Cs2WBr6 in Fm-3m, (111) surface, 12.2 Å film
functional: BEEF-vdW
remark: doubtful: it includes the strain energy of another functional's geometry
γ_surf: 0.13 J/m2

Sn2Ge5 in P-1, no. 2, neutral antisite germanium on the tin sublattice (Ge_Sn) (next to 3 Ge and 1 Sn), tin-rich, 28 atoms/cell
functional: r²SCAN
formation energy: -0.12 eV

NiCu7 in P2/m, no. 10, neutral nickel vacancy defect (Vac_Ni), 32-atom supercell
functional: HSE
average DOS within approximately ±0.4 eV of the Fermi level: 0.270 states/eV per atom

Y8GaSb3Te4 in R-3m, neutral B interstitial, 32-atom cell, from the pure elements
functional: LDA
remark: doubtful: it includes the strain energy of another functional's geometry
formation energy: 1.85 eV

Ca3SnSe4 in P4/mmm, (110) surface, 11.8 Å film
functional: GGA-PBEsol
CBM depth below vacuum: 2.75 eV

LaMnF5 in C2/c, no. 15
functional: BEEF-vdW
remark: not the ground state
max. atomic spin moment m_s: 4.594 Bohr magnetons

Mg2InGa in P4/mmm, no. 123
functional: revTPSS
average DOS within approximately ±0.4 eV of the Fermi level: 0.387 states/eV per atom

Y2Pd2Cu3 in C2/m
functional: rev-vdW-DF2
average DOS within approximately ±0.2 eV of the Fermi level: 0.497 states/eV per atom

Ba2Pd4As3Bi in C222, Ag substituting for Pd (site 2 of 3), 1 in 12
functional: PET-OMAD-S (machine-learned potential)
energy of substitution: 0.63 eV

Zn4AlIn3N4O4 in P1, no. 1
functional: GGA-PBEsol
hole conductivity effective mass (directional harmonic mean): 0.403 m_0
median optical transition energy E_med: 5.310 eV
ΔE_mix vs. Pca21 ZnAlNO and Pca21 ZnInNO: 13.45 meV atom⁻¹

Au4Sn2Bi3 in C2/m, (110) surface, 7.9 Å film
functional: MS-B86bl
average DOS within approximately ±0.2 eV of the Fermi level: 0.357 states/eV per atom

SrHfSb2 in R-3m, no. 166
functional: HSE
average DOS within approximately ±0.4 eV of the Fermi level: 0.154 states/eV per atom

CaMgCu2P2 in P-3m1
functional: PET-OMAD-S (machine-learned potential)
Hill-averaged shear modulus G_H: 51.22 GPa
E_Hill: 127.5 GPa
second-order elastic constant C11: 208.8 GPa
second-order elastic constant C12: 65.60 GPa
second-order elastic constant C13: 37.21 GPa
second-order elastic constant C33: 104.3 GPa

Mg3IrCu2(10-10) in P-3m1, no. 164, 11.4 Å thick film
functional: GGA-PBEsol
average DOS within approximately ±0.2 eV of the Fermi level: 0.373 states/eV per atom

ZrSnS4(1 0 0) in P2_1, no. 4, 6.2 Å thick film
functional: GGA-PBEsol
CBM depth below vacuum: 5.20 eV

NaBeP(11-20) in P6_3/mmc, no. 194, 3.7 Å thick film
functional: GGA-PBEsol
CBM depth below vacuum: 2.25 eV

CaAg2S2 in P-3m1, no. 164
functional: LDA
lowest optical-branch frequency at the BZ center (negative for an imaginary mode): 83.24 cm⁻¹

Bi2AsSe(10-10) in R-3m, no. 166, 10.6 Å thick film
functional: r2SCAN+D3(BJ)+SOC
remark: doubtful: it includes the strain energy of another functional's geometry
γ_surf: 0.48 J/m2

ZrS in P4/nmm, no. 129, iridium incorporated on the zirconium sublattice (Ir_Zr), 1 out of 16
functional: GGA-PBEsol
energy of substitution: 2.39 eV

ScTi3In3(10-11) in P6_3/m, no. 176, 7.8 Å thick film
functional: HISS
remark: doubtful: it includes the strain energy of another functional's geometry
γ_surf: 1.50 J/m2

BaLaF5 in C2/c, neutral F vacancy (3-fold site), 28-atom cell
functional: r²SCAN
total spin magnetic moment of the cell: 1 Bohr magnetons
max. atomic spin moment m_s: 0.095 Bohr magnetons

Li2MgIrO4 in P2/m, no. 10, neutral lithium vacancy defect (Vac_Li) (site 2 of 2), 32-atom supercell
functional: HSE
total spin magnetic moment of the cell: 5 Bohr magnetons
max. atomic spin moment m_s: 0.797 Bohr magnetons

SnSi4C2Ge3 in Cm, no. 8
functional: GGA-PBEsol
average DOS within approximately ±0.4 eV of the Fermi level: 0.172 states/eV per atom

Co2P in P-62m, no. 189, zinc incorporated on the cobalt sublattice (Zn_Co) (4-fold site), 1 out of 18
functional: PBEsol+DMFT
highest long-lived on-site d-electron moment in the paramagnetic (PM) phase: 0.542 Bohr magnetons
largest instantaneous d-shell magnetic moment: 1.478 Bohr magnetons